DFT results

Crystal & Symmetry & Case & Theory & Remark & Result \\
\hline
GaSnTaO$_{6}$ & P6$_{3}$22 & - & r2SCAN+rVV10 & - & net magnetization 0.0 Bohr magnetons per atom \\
PdHfO$_{4}$ & Cmmm & - & r2SCAN & - & net magnetization 0.0 Bohr magnetons per atom \\
ZnCr$_{2}$ZrSe$_{6}$ & Pmc2$_{1}$ & - & r2SCAN+rVV10 & - & calculated band gap 0.4 eV \\
TiPtCu$_{2}$ & I$\bar{4}$m2 & - & r2SCAN & - & volume per atom 13 Å3/atom \\
BiB$_{4}$N$_{4}$ & R$\bar{3}$m & - & vdW-DF3-opt2 & - & enthalpy of formation -1.2 eV atom⁻¹ \\
Au$_{2}$ZnGa$_{3}$(100) & P4/nmm & - & r2SCAN & - & surface energy σ 0.8 J/m^2 \\
Mn$_{2}$VTe$_{5}$ & C2 & - & r2SCAN+rVV10 & - & ρ$_{calc}$ 6.16 g/cm3; formation energy with respect to competing phases 123 meV per atom; E$_{coh}$ per atom 3.42 eV atom⁻¹; D(E$_{F}$) 0.31 per eV per atom \\
NaAgSiF$_{6}$ & P321 & - & r2SCAN & - & enthalpy of formation -2.9 eV atom⁻¹ \\
TiSiOF$_{6}$ & R3m & - & r2SCAN+rVV10 & - & ρ$_{calc}$ 2.67 g/cm3; formation energy with respect to competing phases 92 meV per atom; E$_{coh}$ per atom 5.39 eV atom⁻¹ \\
Co6Ga & R-3 & - & r2SCAN & - & maximum local magnetic moment 1.82 Bohr magnetons; J$_{s}$ 1.53 T; magnitude of the spin polarisation of the Fermi-level density of states 54 %; energy change from FM to the most stable non-FM ordering 170 meV per magnetic atom \\
V$_{6}$Rh$_{7}$Bi$_{7}$ & R3 & - & LDA & the magnetic order is undecided & net magnetization 0.1 Bohr magnetons per atom \\
PtTiO$_{4}$ & P2$_{1}$/c & spin-paired calculation & r2SCAN & - & enthalpy of formation -2.0 eV atom⁻¹ \\
BiB$_{2}$Se$_{6}$ & P$\bar{1}$ & - & r2SCAN+rVV10 & - & ρ$_{calc}$ 4.72 g/cm3; formation energy with respect to competing phases 38 meV per atom; E$_{coh}$ per atom 3.68 eV atom⁻¹ \\
MnFe$_{3}$Al$_{8}$ & P4$_{2}$/mnm & spin-paired calculation & r2SCAN & - & bulk modulus K 161 GPa \\
FeHf$_{2}$ZrN$_{5}$ & Cmcm & - & r2SCAN & - & net magnetization 0.0 Bohr magnetons per atom \\
Pd$_{2}$SiS$_{4}$ & P4/nmm & - & HSE06 & - & calculated lowest direct bandgap 1.68 eV \\
Ba$_{3}$Ni$_{3}$As$_{4}$ & C2/m & spin-paired calculation & r2SCAN & - & enthalpy of formation -0.8 eV atom⁻¹ \\
HgSe$_{2}$S$_{4}$ & C2 & - & r2SCAN & - & enthalpy of formation 0.0 eV atom⁻¹ \\
Zr$_{2}$IrPtGeAs & P2$_{1}$/m & - & r2SCAN+D4 & - & net magnetization 0.0 Bohr magnetons per atom \\
thorium ditelluride & Pnma & share: 20 & HSE06 with 20% exact exchange & - & energy gap E$_{g}$ from HSE06 with a mixing parameter of 20% 0.42 eV \\
Ga$_{3}$Se$_{4}$ & Pnnm & - & r2SCAN+rVV10 & - & net magnetization 0.0 Bohr magnetons per atom \\
CrMnFeC(001) & Pna2$_{1}$ & - & r2SCAN & - & surface energy σ 2.1 J/m^2 \\
MoCo$_{3}$Ni$_{3}$ & P6$_{3}$/m & - & r2SCAN & - & enthalpy of formation 0.0 eV atom⁻¹ \\
Co$_{6}$B & Cmcm & - & r2SCAN & - & enthalpy of formation -0.1 eV atom⁻¹ \\